DFT results

At the r2SCAN meta-GGA level, CoScY2Ca (P4/mmm) shows a resistivity–mean free path product along the worst axis of 29.3 ×10⁻¹⁶ Ω m². According to r2SCAN+rVV10, RuS$_2$O$_8$ (C2/m) has an average on-site plus induced spin moment μ$_s$ per Ru of 2 μ_B. At the r2SCAN meta-GGA level, NdCeLi$_2$O$_2$Te$_2$ (P4mm) shows a shortest Ce–O distance of 2.37 angstrom, a shortest Nd–O distance of 2.37 angstrom and a shortest Li–Te distance of 2.73 angstrom. According to r2SCAN meta-GGA, Os$_2$CaBa$_3$O$_9$ (P$\bar{3}$m1) has an antiferromagnetic ordering temperature of 429 K, a mean-field ordering temperature of 799 K, a paramagnetic Curie–Weiss temperature of -949 K, a magnon band width of 162 meV, a speed of the fastest magnons of 60 km s⁻¹ and a velocity of the slowest spin waves of 49 km s⁻¹. At the r2SCAN meta-GGA level, AgGaSn (P4/nmm) shows a volume of 20.8 Å^3/atom. At the r2SCAN meta-GGA level, ZnRh$_3$Y$_2$Si$_4$ (P$\bar{4}$m2) shows a spectral reflectance R(λ) at 450 nm of 39 %, a spectral reflectance R(λ) at 550 nm of 44 %, a spectral reflectance R(λ) at 633 nm of 55 % and a spectral reflectance R(λ) at 650 nm of 56 %. According to r2SCAN meta-GGA, In$_5$FeCa (P4/mmm) has a Fe 3d orbital occupancy per atom of 6.7, a DOS-weighted average of E − E$_F$ over occupied Fe 3d states of -2.68 eV, an In 5s orbital occupancy per atom of 1.2, a DOS-weighted average of E − E$_F$ over occupied In 5s states of -5.45 eV, an In 5p orbital occupancy per atom of 2.2 and a DOS-weighted average of E − E$_F$ over occupied In 5p states of -3.00 eV. At the r2SCAN+rVV10 level, AcSBr (P2$_1$/c) shows a volume of 32.2 Å^3/atom.